Calculated properties

* monoclinic BiFMnO2 [Cm, no. 8]: r2SCAN+rVV10 largest atomic moment 3.96 μB, magnetisation 0.00 T, lead of parallel spins over the best other order -56.1 meV per magnetic atom